{"formula": "CsRbLi4Br6", "sg": "C2/m", "xc": "PBE", "direction-averaged hole mass mh (harmonic mean) [m₀]": 0.987}
{"formula": "La2MnVO6", "sg": "P4/mmm", "xc": "PBE", "a [Å]": 3.882, "lattice parameter c [Å]": 7.903, "density ρ [g/cm³]": 6.690, "mean distance to the closest neighbouring atom [Å]": 2.105}
{"formula": "Al6N5P", "sg": "P3m1", "xc": "SCAN", "near-Fermi-level density of states (DOS, window half-width ≈ 0.4 eV) [states/eV per atom]": 0.055}
{"formula": "RuMo3N4", "sg": "P6_3mc", "case": "under 5 GPa pressure", "xc": "PBEsol", "near-Fermi-level density of states (DOS, window half-width ≈ 0.4 eV) [states/eV per atom]": 0.361}